Computed values

compound  symmetry  system  functional  remark  result
MoO<sub>2</sub>Cl<sub>2</sub>(ads) on clean Ni(111)  -  undissociated, 1.20 molecules/nm²  vdW-DF2  the same calculation in r2SCAN+rVV10 missed its lab check; at best metastable, as a reacted form is lower in r2SCAN+rVV10  energy of adsorption, negative when adsorption is favorable -1.00 eV
amorphous In-Ga-Zn oxide (In:Ga:Zn = 1:1:2)  -  O atom (bonded to 1 Ga and 3 Zn; 3.02 Å from the defect) at an O vacancy holding one H (charge +1; as H on metal; the missing O was bonded to 1 In and 2 Zn; nearest metals Zn at 1.8 Å, In at 2.0 Å, Zn at 2.8 Å, Zn at 2.9 Å and Zn at 3.0 Å)  DFT (r2SCAN)  not checked against measurements; a learned potential made the glass; without the cell's charged background, about 0.2 eV higher per unit of positive charge; with the core hole its sign may differ  initial-state contribution to the O 1s binding energy shift from the average over O atoms in the defect-free film 0.41 eV; initial-state O 1s core-level shift (CLS) from the same atom's binding energy in the pristine structure 0.24 eV
ZnMe2 adsorbed on hydroxylated bixbyite In2O3(111), with 3.4 bridging OH per nm²  -  undissociated, 0.56 molecules/nm²  r2SCAN+rVV10  not checked against measurements; at best metastable, as a reacted form is lower in r2SCAN+rVV10  energy of adsorption, negative when adsorption is favorable -1.06 eV
the gas-phase reaction SnCl3(OtBu) → SnCl3(OH) + Me2C=CH2  -  -  r2SCAN-D4//PBE0-D3(BJ)  not checked against measurements  enthalpy of activation at 298 K (one step) 186.1 kJ mol⁻¹
the gas-phase abstraction ReF6 + SiH3 → ReF5 + SiH3F  -  -  ωB97X-D3(BJ)  -  Re Hirshfeld charge (first product) 0.89 e; length of the new silicon–fluorine bond in the second reaction product 1.61 Å; Mayer bond order of the new Si-F bond in the second product 1.06; Hirshfeld atomic charge of Si in the second reaction product 0.43 e
the gas-phase dissociative electron attachment e⁻ + SnCl2(OEt) → SnCl2⁻ + OEt  -  -  PBE0-D3(BJ)//ωB97X-D3(BJ)  not checked against measurements; a structure keeps a stray imaginary mode  thermochemical threshold E<sub>th</sub>(0 K) -0.38 eV
H<sub>2</sub>S adsorbed on InP(100)-(2×2), ending in P dimers with one H each  -  undissociated, 0.72 molecules/nm²  r2SCAN+rVV10  -  d<sub>min</sub>(S_ads···In_surf), nonbonded 3.59 Å; largest adsorption-induced change in S-H bond length 0.006 Å
Co(CO)<sub>3</sub>(NO) on clean anatase TiO<sub>2</sub>(101)  -  undissociated, 0.86 molecules/nm²  ωB97M-V//r2SCAN+rVV10  not checked against measurements  energy of adsorption, negative when adsorption is favorable -0.74 eV
Al(C<sub>2</sub>H<sub>5</sub>)<sub>3</sub>* dissociation to Al(C<sub>2</sub>H<sub>5</sub>)<sub>2</sub>* and C<sub>2</sub>H<sub>5</sub>* on the Al-terminated θ-CuAl<sub>2</sub>(001) surface at an acac precoverage of 1.1 nm⁻²  -  1.83 nm² cell, acac: acetylacetonate  r2SCAN+rVV10//rev-vdW-DF2  the same calculation in rev-vdW-DF2 missed its lab check on clean surfaces' barriers  E<sub>TS</sub> relative to the gas-phase reactant -1.22 eV
the aqueous conversion of [Cu(NO3)2(H2O)4] (octahedral, doublet, ligand bound by 2 O) to [Cu(NO3)2(H2O)3] (square pyramidal, doublet, ligand bound by 2 O)  -  balanced by liquid water; ligand, in any protonation state: nitrate  ωB97M-V/SMD//B3LYP-D4 with 12 explicit outer waters and a learned potential's vibrations  not checked against measurements; unsure by about 10 kJ/mol  standard Gibbs energy change at 25 °C 5.0 kJ mol⁻¹
diamond cubic Si  Fd-3m  Sn<sub>Si</sub>-Fe<sub>i</sub>, charge +1, spin 3/2, about C2v symmetry, nucleus: Si with 4 Si at 2.34 to 2.41 Å and 1 Fe at 2.77 Å, 2.77 Å from the atom with the most spin, mean of 4 alike  r2SCAN on HSE06 geometries  -  ∫(ρ↑ − ρ↓) dV over the atom's Voronoi cell -0.009 electrons
amorphous HfO<sub>2</sub> with 6.7 OH per 100 Å² of surface  -  reaction O-H* + HfCl4 → O-HfCl3* + HCl, 10 Pa gas pressure, 1.19 nm² cell  transition-state theory on ωB97M-V//r2SCAN+rVV10  r2SCAN+rVV10 missed its lab check on sticking probabilities; one patch of a glass that a learned potential made  base-10 logarithm of the per-site net rate in s⁻¹ at 150 °C, assuming no competing reactions -3.0; base-10 logarithm of the per-site net rate in s⁻¹ at 250 °C, assuming no competing reactions 0.0; base-10 logarithm of the per-site net rate in s⁻¹ at 350 °C, assuming no competing reactions 2.0; base-10 logarithm of the per-site net rate in s⁻¹ at 450 °C, assuming no competing reactions 3.3
the gas-phase dissociative electron attachment e⁻ + RhCp(chd) → RhCp⁻ + chd  -  chd: 1,3-cyclohexadiene  PBE0-D3(BJ)//ωB97X-D3(BJ)  not checked against measurements  thermochemical threshold E<sub>th</sub>(0 K) 2.71 eV
process IrI(g) + e⁻ → Ir(g) + I⁺(g) + 2e⁻  -  -  B2GP-PLYP-D3(BJ)//ωB97X-D3(BJ)  not checked against measurements; includes a large, rough spin-orbit shift  thermochemical threshold E<sub>th</sub>(0 K) 12.88 eV
In-Zn-O in the amorphous phase (In:Zn at. ratio 1:3)  -  Zn atom (bonded to 4 O at 1.94 to 2.08 Å) (the higher in coupling of 2 such), pristine structure from quench run 4  r2SCAN with semicore states  such values missed their lab check; a learned potential made the glass  ⁶⁷Zn quadrupole coupling constant (C_Q) 29.0 MHz
RhSi growth on the Si-terminated (011) surface of MnP-type RhSi (lattice parameters b < a < c) by thermal ALD with Rh(CH<sub>2</sub>CHCH<sub>2</sub>)<sub>3</sub> first and SiH<sub>3</sub>CH<sub>3</sub> second  -  doses: 10 Pa for 2 s then 100 Pa for 10 s, with 5 s purges  a mean-field microkinetic model on rev-vdW-DF2 (worse than guessing on published processes)  this model missed its lab check; growth from the precursor alone may be false; the precursor already loosens a ligand as it lands; the model has no sink for the precursor's carbon, so any that stays limits growth; unlimited, CVD-like growth from an endless supply of gas, with solid C favoured  net Rh gain per ALD cycle at a substrate temperature of 400 °C 24 atoms/nm²; net Si gain per ALD cycle at a substrate temperature of 400 °C 32 atoms/nm²
adsorbed Hf atom (Hf_ad) on free-standing monolayer 1T-HfSe<sub>2</sub>  -  -  r2SCAN+rVV10  depends on the cell's size; such values missed their lab check  (2−/1−) defect level above the top of the valence band 1.23 eV; (2−/1−) defect level below the bottom of the conduction band -0.28 eV; (-1/-2) transition level referenced to vacuum -4.67 eV
ZrO<sub>2</sub> in the antipolar orthorhombic phase, space group Pbca (No. 61)  -  epitaxially strained to the (001) plane of the polar phase at +1% biaxial strain, in its own lowest-energy orientation  HSE06 on r2SCAN+rVV10 geometries  not checked against measurements  energy relative to the polar orthorhombic Pca2_1 film -8.0 meV per formula unit
bare C54-TiSi2(001)  -  C atom (in C4H10N; bonded to 2 H, N and C; one of 2 alike) of reacted Ta(NtBu)(NEt2)3 (split into C12H29N3Ta (on Si and Ti) and C4H10N (on Si and Ti)), coverage 0.64 per nm²  r2SCAN+rVV10  the thin slab distorts; the surface is metastable, as it has a lower form; other products may be lower  minimum C–H bond length 1.09 Å; longest C–H bond 1.10 Å; length of the C–N bond 1.48 Å; bonded C–C distance 1.52 Å; Δz above the uppermost heavy atom of the adsorbate-free surface 2.7 Å
rock salt GaN with Sc on 37.5% of the cation sites  -  stress-free, one quasi-random Ga30Sc18N48 cell  DFT-LDA  the same calculation in r2SCAN+rVV10 missed its lab check  ΔE relative to wurtzite 263.0 meV per formula unit
dried amorphous SiO2, with strained, exposed Si and 1.4 free OH per nm²  -  reaction SiMe3(NMe2) → SiMe3* + NMe2* (opening one of the surface's Si-O bonds; SiMe3(NMe2) = (dimethylamino)trimethylsilane), 1.45 nm² cell  ωB97M-V//r2SCAN+rVV10 with a CCSD(T) cluster correction  r2SCAN+rVV10 missed its lab check on barriers; a lower path may exist; an unconfirmed saddle; one patch of a glass that a learned potential made; the slab has a lower form  saddle-point energy relative to the isolated reactants -0.98 eV
second activated complex formed as H<sub>3</sub>PO<sub>4</sub> splits the gallium–nitrogen bond of Ga(OH)<sub>2</sub>(H<sub>2</sub>O)-NH<sub>2</sub> (a cluster mimicking GaN) in aqueous solution  -  3 further explicit waters, etchant at 1 mol/L, a path on which the metal first binds the new group; at this point: Ga-N breaks  B3LYP-D4/C-PCM  -  Ga–N_LG distance (LG: leaving group) 2.948 Å; imag. freq. (abs. value) 146 cm⁻¹
Ta2Si  I4/mcm  interstitial O  DFT (PBEsol)  not checked against measurements  defect formation energy relative to the lowest-energy O site at the Ta-rich limit where a native defect becomes spontaneous 0.75 eV; defect formation energy relative to the lowest-energy O site at the Si-rich limit where a native defect becomes spontaneous 0.00 eV; relative formation energy of O (most stable site = 0) at chemical potentials midway between the two limits 0.00 eV
bare Cu(111) slab  -  inhibitor layer of butanethiol (bound by BuSH → C4H9S* + ½ H2), 1.48 nm² periodic slab, molecular surface concentration 0.7 nm⁻²  r2SCAN+rVV10  -  θ<sub>vdW</sub> 0.21; diameter of the largest opening between the molecules 8.6 Å; mean height of the topmost atoms of the molecules above the surface 4.5 Å